Compound  System  Method  Remark  Result
a-HfO2 with chemisorbed Mo(NtBu)2(NMe2) (OH: 6.7 nm⁻², bound through O, formed from Mo(NtBu)2(NMe2)2 + O-H* with HNMe2 released)  reaction Mo(NtBu)2(NMe2)* + H2 → MoH(NtBu)2* + HNMe2, 2.39 nm² of surface per supercell  HSE06-D3(BJ)//r2SCAN+rVV10  not checked against measurements; one patch of a glass that a learned potential made  ΔE_TS (vs. separated reactants) 1.37 eV; reaction energy with the products still adsorbed, referenced to the separated reactants -0.17 eV; ΔE_r for non-interacting reactants going to non-interacting products 0.74 eV; by-product desorption energy 0.91 eV
clean Cu(111)  reaction AlH3(NMe3) → AlH3* + NMe3* (AlH3(NMe3) = trihydrido(trimethylamine)aluminium) at a full inhibitor layer of butanethiol (bound by BuSH → C4H9S* + ½ H2; 6.1 per nm²), 1.48 nm² of surface per supercell  rev-vdW-DF2//r2SCAN+rVV10  not checked against measurements; a higher saddle may lie on the way; an unconfirmed saddle; includes a rearrangement of the surface; other bonds change too; the inhibitors move aside, over an unknown barrier  ΔE_TS (vs. separated reactants) 2.14 eV; E_a from the adsorbed state 2.41 eV; E_TS(inhibited) − E_TS(uninhibited), each at its best site 2.91 eV